RPBE on r²SCAN geometries predicts that Rh on W's site in WC (P-6m2) (remark: not checked against measurements) has a defect formation energy of dissolved Rh, chemical potentials fixed by bulk Rh and bulk W of 2.11 eV.
HSE06 (partly with r²SCAN force constants) + T-matrix and Boltzmann transport predicts that P substituting for In (P_In) in ZnInGaO₄ (R3m) (ordered model, charge +2, no free-carrier scattering, averaged over directions) (remark: the same calculation in r2SCAN missed its lab check on dopants that give free carriers; the defect's scattering is probably a little low; the real, disordered material conducts heat much less well) has a critical defect density n_c for a 10% loss of lattice thermal conductivity (LTC) at 300 K of 2.9e+19 cm^-3 and a critical defect density n_c for a 50% loss of lattice thermal conductivity (LTC) at 300 K of 5.5e+20 cm^-3.
HSE06 on r²SCAN geometries gives ZnTe (F-43m) with Ga on 6.25% of the Zn sites (1.1×10²¹ cm⁻³) (periodic array of neutral dopants, at the undoped r2SCAN+rVV10 lattice, no spin-orbit coupling) (remark: not checked against measurements; its carriers are neither clearly free nor bound) a calculated average energy of the spin-majority Ga s gap state, referenced to the valence-band maximum of 1.75 eV, a calculated E_min − E_VBM of the majority-spin Ga s in-gap band of 1.59 eV, a calculated top of the majority-spin Ga s impurity band in the band gap, measured from the valence band maximum of 1.80 eV, an occupancy of the majority-spin Ga s-like gap state of 100 % and a fraction on the gallium atom of the majority-spin Ga s level in the gap of 31 %.
r2SCAN gives an In atom (bonded to 6 O at 2.10 to 2.56 Å) in amorphous InGaZnO_x (In/Ga/Zn molar ratio 2/1/2) (defect-free, quenched sample 6) (remark: such values missed their lab check, which had only other elements; a learned potential made the glass) a nuclear quadrupole interaction constant C_Q(¹¹⁵In) of 225 MHz and an asymmetry parameter of the nuclear quadrupole interaction of 0.30.